{"compound": "cubic perovskite MnCaO₃", "system": "under 2.5 GPa pressure", "method": "WC", "magnetization M [μ_B/atom]": 0.0}
{"compound": "ordered Hf₀.₅Ti₀.₅N", "space_group": "P4/mmm, #123", "system": "(100)-plane biaxial strain: +1%, cell clamped out of plane", "method": "WC", "density of electronic states g(E) within roughly 0.2 eV on either side of the Fermi level [states/eV per atom]": 0.406, "mean Fermi velocity ⟨vF⟩ [10⁵ m/s]": 7.439}